Calculated properties

At the HSE06 level, SrLu2Te4 (space group Pnma) shows a computed band gap of 1.48 eV.
At the r2SCAN level, the (1 2 1) olivine-type Mg<sub>2</sub>SnS<sub>4</sub> surface shows a surface energy of 0.53 J/m2.
At the r2SCAN level, Ti<sub>5</sub>Ge<sub>2</sub>Sb<sub>2</sub> (space group Cmce) shows a volume of 18.0 Å³/atom.
According to r2SCAN, tantalum arsenide (TaAs) (space group I4<sub>1</sub>md) has a volume of 17.3 Å³/atom.